Computed values

formula	system	functional	remark	contribution of the gas-phase electronic energy to Δ‡G at T = 25 °C [kJ/mol]	continuum solvation contribution to ΔG‡ at 25 °C [kJ/mol]	ΔZPE‡ at 25 °C [kJ/mol]	ΔH_therm contribution to ΔG‡(25 °C) [kJ/mol]	entropy correction (-TΔS) to the Gibbs activation energy at 25 °C [kJ/mol]
aqueous cleavage of the Si-P bond of SiH2(OH)-PH2 (a cluster model of phosphorus-doped silicon) by HF2⁻ with NH4⁺	3 additional explicit water molecules, 1 M preassociated etchant, associative pathway	ωB97M-V/SMD//B3LYP-D4	this method missed its lab check	17.2	-12.8	3.6	-1.5	52.1
the aqueous cleavage of the Si-N bond of Si(NH2)2(OH)-NHSiH3 (a cluster model of silicon nitride) by HF2⁻	4 further explicit waters, etchant at 1 mol/L, associative path	ωB97M-V/SMD//B3LYP-D4	this method missed its lab check; probably overstates the barrier, as another protonated group would leave first; ωB97M-V's Si-N barriers are far below those from measured etch rates	152.5	-79.9	-6.6	-4.5	11.0
aqueous-phase attack of the H2PO4⁻ ion that cleaves the Si–N bond of Si(NH2)2F-N(SiH3)2 (a cluster representing silicon nitride)	with 3 extra explicit water molecules and 1 M etchant, via an associative route	ωB97M-V/SMD//B3LYP-D4	this method missed its lab check; probably overstates the barrier, as another protonated group would leave first; ωB97M-V's Si-N barriers are far below those from measured etch rates	200.0	-149.0	0.4	-1.6	0.8
aqueous oxidation of the Si-H bond of Si(SiH3)2F-H (a cluster model of silicon) by H2O2 with HCl	stepwise oxidation mechanism, with 3 additional explicit waters, etchant as a preformed complex at 1 M	ωB97M-V/SMD//B3LYP-D4	this method missed its lab check	112.1	-49.0	0.2	0.8	50.7
the aqueous oxidation of the Si-Si bond of Si(SiH3)3-SiH3 (a cluster model of silicon) by H2O2 with HCl	3 further explicit waters, etchant at 1 mol/L, its parts already together, one-step oxidation	ωB97M-V/SMD//B3LYP-D4	this method missed its lab check	118.8	-45.0	-1.6	-0.5	56.1
the aqueous cleavage of the Si-O bond of Si(OH)2F-OSiH3 (a cluster model of SiO2) by HF2⁻	2 further explicit waters, etchant at 1 mol/L, associative path	ωB97M-V/SMD//B3LYP-D4	this method missed its lab check; rough, as its top isn't a saddle	-89.9	50.0	14.7	-2.6	56.6
the aqueous cleavage of the Mo-O bond of MoO2(OH)-OMoO2OH (a cluster model of MoO3) by acetic acid	3 further explicit waters, etchant at 1 mol/L, a path on which the metal first binds the new group	ωB97M-V/SMD//B3LYP-D4	this method missed its lab check; the metal has fewer neighbors than in many solids, so may react far more easily than its film; the metal may hold too few waters; ωB97M-V's barriers on metals are below measured ones; forms with a further bridge, which can be much lower, were left out	22.4	29.2	-9.2	-1.2	0.9
aqueous cleavage of the Ga-N bond of [Ga(OH)3-NH2]⁻ (a cluster model of GaN in an alkali) by F⁻	1 M etchant, 3 more waters treated explicitly, bond from the metal to the incoming group forms first	ωB97M-V/SMD//B3LYP-D4	this method missed its lab check; continuum solvation is poor at so high a charge; the metal has fewer neighbors than in many solids, so may react far more easily than its film; the metal may hold too few waters; ωB97M-V's barriers on metals are below measured ones	250.2	-295.3	19.5	-7.4	72.8